DFT results

Formula & Symmetry & System & Method & Remark & Result \\
\hline
gas-phase ion-pair formation e⁻ + HiPr-amd → CH3CHNC(CH3)NHCH(CH3)2⁺ + CH3⁻ + e⁻ & - & parent molecule: N,N'-diisopropylacetamidine & B2GP-PLYP-D3(BJ)//ωB97X-D3(BJ) & not checked against measurements & minimum energy thermochemically required for the reaction at 0 K 8.29 eV \\
clean Ru(0001) surface & - & reaction C2H5O* → C2H5* + O* at a full inhibitor layer of ethanol (bound by EtOH → C2H5O* + ½ H2; 5.7 per nm²), 1.57 nm² surface unit cell & transition-state theory on optB88-vdW//r2SCAN+rVV10 & r2SCAN+rVV10 missed its lab check on layers' densities and losses; the loss may only thin the layer; the product can fall back, so it assumes a further step that takes 1 s; the products may lie far above their lowest places; the reference surface relaxed to a lower form; with estimated vibrations & log10 of the net rate per site in s⁻¹ at 150 °C, ignoring competing reactions -3.6; log10 of the net rate per site in s⁻¹ at 250 °C, ignoring competing reactions -2.9; log10 of the net rate per site in s⁻¹ at 350 °C, ignoring competing reactions -2.5; log10 of the net rate per site in s⁻¹ at 450 °C, ignoring competing reactions -2.2 \\
the gas-phase dissociation BH2Ph → BHPh + H & - & - & CCSD(T)//ωB97X-D3(BJ) & not checked against measurements & 0 K bond dissociation energy 4.50 eV \\
carbon-doped oxide (SiCOH) with one CH3 per Si (amorphous Si₂₂C₂₂O₃₃H₆₆ model) & - & reaction Si-O + HF → Si-F + H-O of one molecule with one Si-O bond, for one representative 1.62 Å Si–O bond, attacked Si coordinated by 3 O and 1 C, leaving O by 2 Si, Si–O–Si angle 150° & PBE0-D3(BJ) on r2SCAN+rVV10 geometries & barely checked against measurements; the glass is a bond-switching model; probably about 0.2 eV too low, to judge by coupled cluster on molecules & reaction barrier measured from the free molecule and the empty glass 1.00 eV; reaction barrier measured from the molecule's most stable state beside the bond 1.44 eV \\
InGaZnO4 & P2/m & Se on O's site, with its cations ordered, on the O site with 1 Ga + 3 In neighbours at a mean 2.15 Å, net spin 1 μB at charge +3 and 0 μB at charge +2, in a metastable form at charge +2 & DD-r2SCAN + one-dimensional multiphonon theory with HSE06 coupling & it has rearranged away from the named sites; one charge is never the lowest (negative U); an unsure charge correction; one vibration describes it poorly; other routes probably dominate; such values missed their lab check badly, and real capture can be far faster & electron capture cross section by direct multiphonon emission at 300 K for the defect in charge state +3 2.5e-17 cm² \\
antipolar o-Hf₀.₅Zr₀.₅O₂ (Pbca) with 6.25% Ga cation substitution compensated by 1.56% vacancies on the O sublattice & - & εxx = εyy = -3% referred to the polar phase's (001) plane, this phase's own lowest-energy orientation, one SQS realization, Hf₁₅Zr₁₅Ga₂O₆₃ & DFT (PBEsol) & not checked against measurements & energy difference from the polar Pca2_1 film, E − E_film(Pca2_1) -69.2 meV per formula unit \\
hydroxylated α-Al2O3(0001), with 15.3 bridging OH per nm² & - & band of the C-C stretch of CH bonded to two C and Hf (mixed with the bend of CH bonded to two C and Hf; the 2nd highest in wavenumber of 4 such; 2 modes per cell) at the reacting site after the step O-H* + Hf(MeCp)2Me(OMe) → O-Hf(MeCp)2(OMe)* + CH4, 1.4 nm² cell & DFT (PBEsol) & such values missed their lab check in r2SCAN+rVV10; the product may have lower forms & intensity-weighted band centre (harmonic) 1383 1/cm \\
C + O system (two neutral atoms in free space) & - & lowest state identified, spin-unrestricted SCF & scalar-relativistic LDA & unlike r2SCAN's & net number of unpaired electrons at 0.05 Å 0.00; net number of unpaired electrons at 0.25 Å 0.00; net number of unpaired electrons at 0.3 Å 0.00 \\
the reaction TiI2* → TiI* + I* on Al-terminated Al3Ti(110) & - & - & harmonic transition-state theory on r2SCAN+rVV10//rev-vdW-DF2 & the same calculation in rev-vdW-DF2 missed its lab check on barriers; the program warned about an electronic state & log10 kf(200 °C) in s⁻¹ 5.0; log10 kf(300 °C) in s⁻¹ 6.2; log10 kf(400 °C) in s⁻¹ 7.1; log10 of the site-normalized backward rate constant in s⁻¹ at unit coverages, 300 °C 10.7 \\
Hdmap adsorbed on Al/Ni-terminated NiAl(110) & - & Hdmap: 1-dimethylamino-2-propanol & RPBE//rev-vdW-DF2 & the same calculation in rev-vdW-DF2 missed its lab check & E_ads (negative if bound) -0.12 eV; E_form using CH₄, H₂O, NH₃ and H₂ gases as references 5.51 eV \\
aqueous oxidation of the Ge-Si bond of GeH-Si at a corner of a ten-atom cage cut from silicon and capped with H, as on a (111) face, with Si elsewhere (a cluster model of SiGe) by HO2⁻ & - & 3 extra explicit H2O, [etchant] = 1 M, multistep oxidation pathway & PBE0-D3(BJ)/SMD//B3LYP-D4 & this method missed its lab check; the change with temperature is unreliable; ωB97M-V's barriers for Ge and SiGe are far above those from measured etch rates & log10(k_Eyring/s⁻¹) per bond at 80 °C with 1 mol/L etchant 4.7 \\
Si(001)-(2×1):Cl at an in-plane strain of +3.0% & - & reaction SiCl2(g) + Cl* → SiCl3* (insertion in a surface bond) at a surface Si atom, surface cell area 2.51 nm² & transition-state theory on rev-vdW-DF2//r2SCAN+rVV10 & not checked against measurements & decadic logarithm of the rate per available site in 1/s, from the gas phase over the barrier, at 1 Torr and 400 °C 0.1; decadic logarithm of the rate per available site in 1/s, from the gas phase over the barrier, at 1 Torr and 600 °C 0.5; decadic logarithm of the rate per available site in 1/s, from the gas phase over the barrier, at 1 Torr and 800 °C 0.7; decadic logarithm of the rate per available site in 1/s, from the gas phase over the barrier, at 1 Torr and 1000 °C 0.9; log₁₀ of the first-order rate constant for reaction from the adsorbed state, in s⁻¹, at 400 °C 9.3; log₁₀ of the first-order rate constant for reaction from the adsorbed state, in s⁻¹, at 600 °C 9.8 \\